Ti₆O (P-31m, trigonal) | r2SCAN+rVV10 | magnetic moment per atom: 0.00 μB per atom
RbCuZrTe₃ (Cmcm, orthorhombic) | r2SCAN+rVV10 | magnetic moment per atom: 0.00 μB per atom
TlCu7Ge8O8N8 (Cm) | r2SCANh | magnetic moment per atom: 0.00 μB per atom
RbWOBr4 (C2/m) | r2SCAN+rVV10 | magnetic moment per atom: 0.00 μB per atom
ZnMn₂WO₆ (R3, rhombohedral) | r²SCAN | magnetic moment per atom: 0.00 μB per atom
LuPdAl (P-62m, hexagonal) | r²SCAN | magnetic moment per atom: 0.00 μB per atom
Sm₂Au₂Hg (P4/mbm, tetragonal) | r2SCAN+rVV10 (remark: 4f moments left out) | magnetic moment per atom: 0.00 μB per atom
Cu₄HfTe₄ (I-42m, tetragonal) | r²SCAN | magnetic moment per atom: 0.00 μB per atom